Calculated properties

the reactant complex of the gas-phase reaction HfCp2Cl2 + HOSiH2OSiH2OH → Hf(OSiH2OSiH2OH)Cp2Cl + HCl (singlet; path: proton relay through the neighboring OH; second reactant: a molecular model of a pair of neighbouring silanols; surface modeled: silica) was studied in r2SCAN-D4//ωB97X-D3(BJ) (remark: not checked against measurements), where its enthalpy at 298 K relative to the separated reactants equals -45.3 kJ/mol.
the reactant complex of the gas-phase insertion SiH(CH3)3 + SiH2 → CH3SiH2SiH(CH3)CH3 (singlet) was studied in r2SCAN-D4//ωB97X-D3(BJ) (remark: not checked against measurements), where its enthalpy at 298 K relative to the separated reactants equals -88.3 kJ/mol.
the initial complex of PtCl2(CO)2 with SiH2I2 on the gas-phase ligand-exchange pathway to PtClI(CO)2 + SiH2ClI (spin multiplicity 1) was studied in ωB97M-V//ωB97X-D3(BJ) (remark: not checked against measurements), where its enthalpy at 298 K relative to the separated reactants equals -22.6 kJ/mol.
an intermediate of the gas-phase ligand exchange WBr5 + BH3 → WHBr4 + BH2Br (doublet, with both the old and the new bonds) was studied in PBE0-D3(BJ)//ωB97X-D3(BJ) (remark: not checked against measurements; strong spin-orbit coupling is left out), where its enthalpy at 298 K relative to the separated reactants equals -95.0 kJ/mol.
the reactant complex of the gas-phase protolysis Rh(C2H4)2Cp + HCOOH → Rh(C2H4)2(HCOO) + CpH (singlet) was studied in r2SCAN-D4//ωB97X-D3(BJ) (remark: not checked against measurements), where its enthalpy at 298 K relative to the separated reactants equals -38.0 kJ/mol.
the reactant complex of the gas-phase ligand exchange Ir(EtCp)(chd) + Al(CH3)3 → Ir(CH3)(chd) + Al(EtCp)(CH3)2 (singlet; chd: 1,3-cyclohexadiene) was studied in ωB97M-V//ωB97X-D3(BJ) (remark: not checked against measurements), where its enthalpy at 298 K relative to the separated reactants equals -29.7 kJ/mol.
the initial complex of MoF6 with Al(CH3)3 on the gas-phase ligand-exchange pathway to Mo(CH3)F5 + Al(CH3)2F (spin multiplicity 1) was studied in ωB97M-V//ωB97X-D3(BJ) (remark: not checked against measurements), where its enthalpy at 298 K relative to the separated reactants equals -18.2 kJ/mol.
the reactant complex of the gas-phase abstraction InF3 + SiCl3 → InF2 + SiCl3F (doublet) was studied in PW6B95-D3(BJ)//ωB97X-D3(BJ) (remark: not checked against measurements), where its enthalpy at 298 K relative to the separated reactants equals -41.0 kJ/mol.
Within PW6B95-D3(BJ)//ωB97X-D3(BJ), the product complex of the gas-phase reaction Hf(CH3)2Cp2 + Si(OH)2(OSiH3)2 → Hf(OSi(OH)(OSiH3)2)(CH3)2Cp + CpH (singlet; second reactant: a molecular model of a geminal silanol; surface modeled: silica) (remark: not checked against measurements) is found to have an enthalpy at 298 K relative to the separated reactants of -39.4 kJ/mol.
the gas-phase adduct of NiCl2 with Si2H6 preceding the silylation step that forms Ni(SiH3)Cl and SiH3Cl (spin multiplicity 3) was studied in ωB97M-V//ωB97X-D3(BJ) (remark: not checked against measurements), where its enthalpy at 298 K relative to the separated reactants equals -35.8 kJ/mol.
the post-reaction complex in the gas-phase reaction of CH3C(O)OH with Si(OCH3)(OSiH3)3 to give Si(OH)(OSiH3)3 and CH3OC(CH3)O (singlet; second reactant: a molecular model of a methoxy group; surface modeled: silica) was studied in r2SCAN-D4//ωB97X-D3(BJ) (remark: not checked against measurements), where its enthalpy at 298 K relative to the separated reactants equals -52.3 kJ/mol.
the reactant complex of the gas-phase oxidative addition Mo(CH2CHCH2)Cp(CO) + HI → MoH(CH2CHCH2)CpI(CO) (spin multiplicity 1) was studied in r2SCAN-D4//ωB97X-D3(BJ) (remark: not checked against measurements), where its enthalpy at 298 K relative to the separated reactants equals -73.5 kJ/mol.
the post-reaction complex in the gas-phase reaction of WF6 with HOSiH2OSiH2OH to give W(OSiH2OSiH2OH)F5 and HF (singlet; path: proton relay through the neighboring OH; second reactant: a molecular model of a pair of neighbouring silanols; surface modeled: silica) was studied in PW6B95-D3(BJ)//ωB97X-D3(BJ) (remark: not checked against measurements), where its enthalpy at 298 K relative to the separated reactants equals -57.9 kJ/mol.
Within PW6B95-D3(BJ)//ωB97X-D3(BJ), the product complex of the gas-phase reaction Hf(CH3)2Cp2 + SiF(OSiH3)3 → Hf(CH3)Cp2F + Si(CH3)(OSiH3)3 (singlet; second reactant: a molecular model of a fluoride; surface modeled: silica) (remark: not checked against measurements) is found to have an enthalpy at 298 K relative to the separated reactants of -115.4 kJ/mol.
Within ωB97M-V//ωB97X-D3(BJ), the reactant complex of the gas-phase ligand exchange Ru(dmpd)2 + Al(CH3)3 → Ru(dmpd)(CH3) + Al(dmpd)(CH3)2 (singlet; dmpd: 2,4-dimethylpentadienyl) (remark: not checked against measurements) is found to have an enthalpy at 298 K relative to the separated reactants of -34.2 kJ/mol.
Within r2SCAN-D4//ωB97X-D3(BJ), the product complex for the gas-phase silylation reaction Pt(CH2CHCH2)2 + Si2H6 → Pt(CH2CHCH2)(SiH3) + SiH3CH2CHCH2 (spin multiplicity 1) (remark: not checked against measurements) is found to have an enthalpy at 298 K relative to the separated reactants of -107.5 kJ/mol.